Computed values

[r2SCAN] Ag substituting for Mo at the (112)[1-10] symmetric tilt grain boundary in C11b MoSi2, one solute atom per 0.82 nm² (remark: not checked against measurements): segregation energy from a substitutional site in bulk MoSi2 (negative if bound) (most stable site) = -0.90 eV